Computed values

With BEEF-vdW on rev-vdW-DF2 geometries, we obtain for an ordered monolayer of the thiol C11H24S (R-SH → RS* + H*, R = undecyl, H* on a surface anion) on pristine AlN(101̄0) (2-molecule cell, 2.59 molecules/nm²) (remark: this kind of calculation missed its lab check; such changes were mostly too negative) a work function change upon coating (vacuum level shift, no band bending) of -0.76 eV.